Computed values

When TaVO₅ [Pmm2, orthorhombic] is calculated with PBE, the electron effective mass m* is 2.38 m₀.